Computed values

When a sheet of NbSe2 is calculated with DFT-LDA, the electron work function is 5.76 eV. When a sheet of ZrSnTe$_{4}$ is calculated with DFT (PBEsol), the electron work function is 5.20 eV. We ran r2SCAN meta-GGA on a sheet of MoReS4 and found that its electron work function is 4.62 eV. We ran DFT (PBEsol) on a sheet of PtS and found that its electron work function is 5.32 eV. We ran DFT (PBEsol) on a sheet of TiSnS$_{2}$Se$_{2}$ (constrained to the TiReS$_{2}$Se$_{2}$ lattice) (remark: doubtful) and found that its electron work function is 5.30 eV. When a sheet of TaWSe4 is calculated with DFT (PBE), the electron work function is 5.29 eV. We ran vdW-DF on a sheet of MoVS$_{4}$ (+2% in-plane uniaxial strain perpendicular to the shortest lattice vector) and found that its electron work function is 6.14 eV. When a sheet of GeBi2Te4 (+4% biaxial strain in its plane) is calculated with r2SCAN+SOC (remark: doubtful), the electron work function is 5.44 eV. We ran r2SCAN meta-GGA on a sheet of MoReSe$_{4}$ (biaxial strain ε$_{∥}$ = +1%) and found that its electron work function is 4.39 eV. We ran revPBE on a sheet of SnSSe (constrained to the WSSe lattice) (remark: doubtful) and found that its electron work function is 5.36 eV. We ran DFT (PBEsol) on a sheet of InSbTe3 and found that its electron work function is 5.09 eV. We ran DFT (PBE) on a sheet of ZrVSe3Te (remark: doubtful) and found that its electron work function is 4.91 eV. When a sheet of Ta2W2S4Te3Se is calculated with DFT (PBEsol) (remark: doubtful), the electron work function is 5.55 eV. When a sheet of TiSnS$_{4}$ is calculated with DFT (PBEsol), the electron work function is 6.37 eV. When a sheet of InF$_{2}$ is calculated with HSEsol (remark: doubtful: this k-mesh is coarse for a metal), the electron work function is 4.78 eV. When a sheet of VMoSeTe3 (+2.4% biaxial strain in its plane) is calculated with DFT (PBE) (remark: doubtful), the electron work function is 5.11 eV. When a sheet of HfSnSe$_{2}$Te$_{2}$ is calculated with DFT (PBEsol), the electron work function is 5.54 eV. We ran vdW-DF-cx on a sheet of FeNiBr$_{4}$ and found that its electron work function is 5.34 eV. We ran DFT (PBEsol) on a sheet of VMoO5 and found that its electron work function is 5.44 eV. We ran PBE+D3(BJ) on a sheet of Sn2SSe2Te (remark: doubtful) and found that its electron work function is 5.06 eV. When a sheet of VTe$_{2}$ is calculated with DFT (PBEsol), the electron work function is 4.62 eV. When a sheet of TaNbS2Se2 (+1.6% biaxial strain in its plane) is calculated with r2SCAN meta-GGA, the electron work function is 5.05 eV. When a sheet of WS$_{2}$ (biaxial strain ε$_{∥}$ = +2%) is calculated with DFT (PBE), the electron work function is 5.70 eV.